Compound  System  Method  Remark  Charge state of lowest formation energy over the whole Ge band gap [e]
P_Ge at a Ge dangling bond with two Ge and one O back-bonds near the Ge(001)/GeO$_{2}$ interface  0.8 Å deep in Ge, measured from interface 1  HISS  one site in one model; shallow levels aren't counted  0.00
vacant O site near the junction of HfO$_{2}$ with the (001) surface of Ge  0.2 Å into the amorphous HfO2 from interface 2, the lower (001) face of Ge against HfO2, at a site bonded to 2 Ge + 1 Hf  TASK  one site in one model; shallow levels aren't counted; includes a wider rearrangement of the stack  0.00
interstitial H near the interface of Al2O3 on Ge(001)  0.0 Å into the amorphous Al2O3 from interface 2, the lower (001) face of Ge against Al2O3, bonded to 1 O at charge +1, bonded to 1 Ge at charge -1  r2SCAN  one site in one model; shallow levels aren't counted  1
H-decorated •Ge≡Ge_3 center in the near-interface region of a SiO$_{2}$/Ge(001) stack  1.0 Å deep in Ge, measured from interface 2  HSE06  one site in one model; shallow levels aren't counted; a lower structure may be missing  0.00